thermal ALD of Mo on Mo(111) from MoCl4, then O2, doses: 10 Pa for 2 s then 100 Pa for 10 s, with 5 s purges by a mean-field microkinetic model on RPBE//rev-vdW-DF2 (worse than guessing on published processes) (remark: this model missed its lab check; saturation is unsure, as dense layers rebuild the surface; no growth of Mo, with solid Mo4O11 favoured; that may be false, as this functional puts deposition too far uphill) => net growth per cycle (GPC) of Mo at 100 °C 0.00 atoms/nm², net growth per cycle (GPC) of Mo at 200 °C 0.00 atoms/nm², net growth per cycle (GPC) of Mo at 300 °C 0.00 atoms/nm², net growth per cycle (GPC) of Mo at 400 °C 0.00 atoms/nm²